Calculated properties

Calculations on CuUF6 (space group P-1) with r²SCAN+U yield a hole effective mass at 6° from the a* axis of 2.8 m_0, an effective mass of holes in a direction inclined at 4° to [011] of 4.6 m_0 and an effective mass of holes in a direction inclined at 12° to [01−1] of 13 m_0. With r²SCAN+rVV10, we obtain for SrSn2P2 (space group R-3m) a Bader partial charge averaged over Sr sites of 1.41 e, a Bader partial charge averaged over Sn sites of 0.62 e and a Bader partial charge averaged over P sites of -1.33 e. With r2SCAN, we obtain for USnN (space group P4/nmm) a ⟨V_Bader⟩(U) of 19.6 Å3, a ⟨V_Bader⟩(Sn) of 29.5 Å3 and a ⟨V_Bader⟩(N) of 12.5 Å3. Calculations on YPd6Au6 (space group Immm) with r2SCAN yield a real part ε1 of the complex permittivity for 633 nm light of -6.6 and an optical dielectric constant (imaginary part, 633 nm) of 18.